Simulation summary

compound	space group	case	theory	remark	result
amorphous InGaZnO4 generated with a cooling rate of 3 K/ps	-	O atom (bonded to 2 In, 1 Ga and 1 Zn; 2.55 Å from the defect) at an O vacancy holding two H (charge 0; as two H on metals; the missing O was bonded to 3 In and 1 Zn; nearest metals Zn at 1.9 Å, In at 2.2 Å, In at 2.2 Å, In at 2.3 Å and Ga at 3.1 Å)	HSE06 on r²SCAN geometries	such values missed their lab check; a learned potential made the glass	¹⁷O quadrupole coupling constant (C_Q) -2.08 MHz
cubic iridium	Fm-3m, #225	S_Ir at the (111) CTB	r2SCAN	-	sulfur Bader net charge at the nearest site to the fault plane -0.19 e; shortest interatomic distance from S at the site adjacent to the fault plane (closest site) 2.343 Å; Bader charge of S far from the fault -0.19 e; shortest bond length of S in the bulk-like region away from the fault 2.344 Å; ΔV_rel at a site remote from the fault plane 2.4 Å³
gaseous Mo(CO)4(PMe3)⁺	-	doublet, cation of: tetracarbonyl(trimethylphosphine)molybdenum	ωB97X-D3(BJ)	-	highest CO ligand spin population (Hirshfeld) 0.12; Hirshfeld spin population on the PMe3 ligand 0.05
β-Si3N4(0001) surface with 6.0 NH2 and 6.0 NH groups per nm²	-	Br atom (bonded to Ti; accepting 2 H bonds from N; one of 4 alike) of intact adsorbed TiBr4, adsorbed at a surface density of 0.67 × 10¹⁴ per cm²	PBEsol ΔSCF on r²SCAN+rVV10 geometries	its lab check passed, but had no case like this; less sure, as electrons probably drifted into a level that the hole pulls down	Br 3d5/2 XPS binding energy referred to the vacuum level of the surface before adsorption and calibrated to a single measured peak 72.91 eV
gaseous Ga(SH)	-	name: (sulfanyl)gallium	binary-encounter-Bethe (BEB) theory on Hartree-Fock orbitals with an ωB97M-V threshold	not checked against measurements	electron-impact ionisation rate coefficient for Maxwellian electrons at kT = 2 eV 5e-16 m³/s; electron-impact ionisation rate coefficient for Maxwellian electrons at kT = 3 eV 3.2e-15 m³/s; electron-impact ionisation rate coefficient for Maxwellian electrons at kT = 5 eV 1.7e-14 m³/s; electron-impact ionisation rate coefficient for Maxwellian electrons at kT = 10 eV 6.9e-14 m³/s
In-Ga-Zn oxide (amorphous, 4:2:3 metal atomic ratio)	-	O atom (bonded to 3 In; to 3 In and 1 Zn without the defect; 2.67 Å from the defect) at an O vacancy holding one H (charge -1; as H on metal; the missing O was bonded to 1 In, 1 Ga and 2 Zn; nearest metals Ga at 1.7 Å, Zn at 2.1 Å, In at 2.5 Å, Zn at 2.9 Å and Zn at 3.5 Å)	LAK on r²SCAN geometries	such values missed their lab check; a learned potential made the glass; it may ionize in a larger cell; metals trap two of the electrons, and in HSE06 such forms are almost never as stable as charge +1	¹⁷O quadrupole coupling constant (C_Q) 4.32 MHz
nitrogen-on-oxygen substitutional defect in Ga2O3 (amorphous)	-	n-type limit (EF at the CBM), references ½N2 and ½O2	HISS	a learned potential made the glass; not checked against measurements, and a related check on crystals missed; a single hole may be bound too weakly	formation energy standard deviation among defect sites, charge 0 0.24 eV
the gas-phase dissociative ionization e⁻ + GaBr3(py) → GaBr2(py)⁺ + Br + 2 e⁻	-	py: pyridine	PBE0-D3(BJ)//ωB97X-D3(BJ)	not checked against measurements	0 K thermochemical limit for the reaction 9.77 eV
a-InGaO (In:Ga = 1:5)	-	Ga atom (bonded to 4 O at 1.85 to 1.91 Å), quenched, defect-free, sample ID 1	LAK on r²SCAN geometries	such values missed their lab check; a learned potential made the glass	C_Q(⁷¹Ga) -21.5 MHz
reaction CH3* → CH2* + H* on Al-terminated θ-CuAl2(001) precovered with 8.2 CH3 per nm²	-	supercell area of 1.46 nm²	r²SCAN+rVV10//rev-vdW-DF2	not checked against measurements; the surface itself rearranges; the layer rearranges into a higher form than its reference, and a lower one may exist	reaction energy with each species adsorbed separately 0.24 eV
alpha-quartz SiO2	P3221	As on Si's site, net spin 1 μB at charge 0 and 0 μB at charge -1	DD-r²SCAN	one charge is never the lowest (negative U); such values missed their lab check	vertical photoluminescence energy for electron capture at charge 0 2.37 eV; vertical excitation energy from the defect level to the CBM, initial charge state -1 6.10 eV; vertical emission energy for radiative capture of a hole by the defect in charge state -1 4.48 eV; vertical photoionization energy for hole emission from charge state 0 8.21 eV
gaseous AlH2Cp	-	10 Pa in 100 Pa N2	unimolecular rate theory on PBE0-D3(BJ)	the same calculation in ωB97M-V missed its lab check on main-group rates	log10 of an upper bound on the total one-step unimolecular decomposition rate in s⁻¹ at 100 °C -15.5; log10 of an upper bound on the total one-step unimolecular decomposition rate in s⁻¹ at 200 °C -9.5; log10 of an upper bound on the total one-step unimolecular decomposition rate in s⁻¹ at 300 °C -5.6; log10 of an upper bound on the total one-step unimolecular decomposition rate in s⁻¹ at 400 °C -2.8; conservative (lower-bound) decomposition temperature, total one-step unimolecular rate of 0.01 s⁻¹ 435 °C
SiHCH3* → CH3* + SiH* on Si-terminated IrSi(011) (lattice parameters b < a < c)	-	-	r²SCAN+rVV10//rev-vdW-DF2	not checked against measurements	reaction energy with each species adsorbed separately 0.02 eV
TaC	Fm-3m	Pt migration by the interstitial mechanism	r2SCAN	not checked against measurements	migration energy for three-dimensional diffusion 2.70 eV; formation energy of the highest transition state for Pt migration, referenced to bulk Pt 11.43 eV; relative energy of the true interstitial configuration, referenced to the most stable configuration with the atom on a host site 0.78 eV; diffusion barrier between interstitial sites, excluding paths that rest on a host atom's site 1.93 eV
silicon	-	Te-vacancy complex, total spin moment of 2 μB in the 0 charge state and 1 μB in the -1 charge state	HSE06	the spin is unsure; such barriers missed their lab check, and real ones can be far lower	activation barrier for capture of an electron at charge 0, Marcus model 0.00 eV; Marcus barrier for hole capture in charge state -1 0.78 eV
dicobalt hexacarbonyl tert-butylacetylene adsorbed on hydroxylated monoclinic ZrO2(-111), with 4.5 bridging OH per nm²	-	non-dissociative adsorption, θ = 0.75 nm⁻²	ωB97M-V//r²SCAN+rVV10	not checked against measurements; at best metastable, as a reacted form is lower in r2SCAN+rVV10	adsorbate binding energy Eb (more negative = stronger binding) -1.28 eV